r2SCAN+rVV10 run on HgGeI4 (C2/m) finished: distance between the nearest germanium and iodine atoms = 3.00 Å, distance between the nearest mercury and iodine atoms = 3.02 Å
r2SCAN meta-GGA run on Ag3Au7Sn2 (P2/m) finished: distance between the nearest gold and tin atoms = 2.81 Å, distance between the nearest silver and gold atoms = 2.86 Å
r2SCAN meta-GGA run on Y3Fe13B2 (P6/mmm) finished: distance between the nearest iron and boron atoms = 2.10 Å, Fe–Fe nearest-neighbor distance = 2.48 Å, distance between the nearest yttrium and boron atoms = 2.93 Å, distance between the nearest yttrium and iron atoms = 2.93 Å
r2SCAN meta-GGA run on CaYPd2Al4 (Amm2) finished: distance between the nearest palladium and aluminum atoms = 2.55 Å, distance between the nearest calcium and palladium atoms = 2.86 Å, distance between the nearest yttrium and palladium atoms = 2.87 Å
r2SCAN meta-GGA run on CaHfPt (P4/nmm) finished: distance between the nearest hafnium and platinum atoms = 2.67 Å, distance between the nearest calcium and platinum atoms = 3.09 Å
r2SCAN meta-GGA run on brannerite-type CuV2O6 (C2/m) finished: distance between the nearest vanadium and oxygen atoms = 1.65 Å, distance between the nearest copper and oxygen atoms = 1.87 Å
r2SCAN+rVV10 run on BaAg2SiSe2S2 (C2) finished: distance between the nearest silicon and sulfur atoms = 2.13 Å, distance between the nearest silicon and selenium atoms = 2.28 Å, distance between the nearest silver and sulfur atoms = 2.50 Å, distance between the nearest barium and sulfur atoms = 3.31 Å
r2SCAN+rVV10 run on C18H15ClN4O2 (P-1) finished: C–C nearest-neighbor distance = 1.37 Å, distance between the nearest hydrogen and chlorine atoms = 2.08 Å
r2SCAN+rVV10 run on ZnC6H2O4N2·2H2O (P-1) finished: distance between the nearest oxygen and hydrogen atoms = 0.98 Å, distance between the nearest carbon and hydrogen atoms = 1.08 Å, distance between the nearest carbon and oxygen atoms = 1.24 Å, distance between the nearest carbon and nitrogen atoms = 1.33 Å, distance between the nearest zinc and oxygen atoms = 2.09 Å
r2SCAN meta-GGA run on ScPt2Ga (I4/mmm) finished: distance between the nearest platinum and gallium atoms = 2.79 Å, distance between the nearest scandium and platinum atoms = 2.79 Å
r2SCAN meta-GGA run on BaMgAu2 (R-3m) finished: distance between the nearest magnesium and gold atoms = 2.79 Å, distance between the nearest barium and gold atoms = 3.40 Å
r2SCAN+rVV10 run on NaCu2SbCl6 (R-3) finished: distance between the nearest copper and chlorine atoms = 2.22 Å, distance between the nearest antimony and chlorine atoms = 2.67 Å, distance between the nearest sodium and chlorine atoms = 2.74 Å
r2SCAN meta-GGA run on SrCu2Ga2Al (Cmcm) finished: distance between the nearest copper and gallium atoms = 2.47 Å, distance between the nearest copper and aluminum atoms = 2.54 Å, distance between the nearest strontium and gallium atoms = 3.28 Å
r2SCAN meta-GGA run on BaPdAl3 (I4mm) finished: distance between the nearest palladium and aluminum atoms = 2.58 Å, distance between the nearest barium and aluminum atoms = 3.38 Å
r2SCAN+rVV10 run on KNaReCl6 (P-31c) finished: distance between the nearest rhenium and chlorine atoms = 2.37 Å, distance between the nearest sodium and chlorine atoms = 2.76 Å, distance between the nearest potassium and chlorine atoms = 3.07 Å
r2SCAN meta-GGA run on HoNiGa4 (Cmcm) finished: distance between the nearest nickel and gallium atoms = 2.32 Å, Ga–Ga nearest-neighbor distance = 2.59 Å, distance between the nearest holmium and gallium atoms = 2.86 Å